Formula; Symmetry; Case; Theory; Result; measured
TiFeRhGa; F4̄3m, No. 216; -; revTPSS; "density 8.92 g cm⁻³; DOS(EF) 0.06 per eV per atom"; -
Ba₃IrO₅; I4/mmm, No. 139; -; DFT-r2SCAN; "density 6.32 g cm⁻³; decomposition energy ΔEd (compound minus competing phases) 81 meV per atom; atomisation energy per atom 5.26 eV per atom"; -
MnCoAl; P4mm, No. 99; -; DFT-r2SCAN; "density 6.37 g cm⁻³; decomposition energy ΔEd (compound minus competing phases) 40 meV per atom; atomisation energy per atom 4.20 eV per atom; DOS(EF) 0.35 per eV per atom"; -
B₃PS₂; R3m, No. 160; -; r²SCAN+rVV10; "density 2.71 g cm⁻³; decomposition energy ΔEd (compound minus competing phases) 48 meV per atom; atomisation energy per atom 5.21 eV per atom"; -
ScZr₃N₅; Cmcm, No. 63; spin-paired calculation; DFT-r2SCAN; "density 5.93 g cm⁻³; atomisation energy per atom 6.87 eV per atom"; -
MoN; P2₁2₁2, No. 18; spin-paired calculation; DFT-r2SCAN; "density 8.25 g cm⁻³; atomisation energy per atom 5.65 eV per atom; DOS(EF) 0.333 per eV per atom"; MoN (hexagonal): density 9.18 g/cm³ (theoretical (full) density)
Mg₂(CH₂O₂N)(BO₃); C2, No. 5; -; r²SCAN+rVV10; "density 2.13 g cm⁻³; decomposition energy ΔEd (compound minus competing phases) 74 meV per atom; atomisation energy per atom 5.38 eV per atom"; -
LaTi₃O₆; Cm, No. 8; -; r²SCAN+U; "density 5.34 g cm⁻³; decomposition energy ΔEd (compound minus competing phases) 53 meV per atom"; -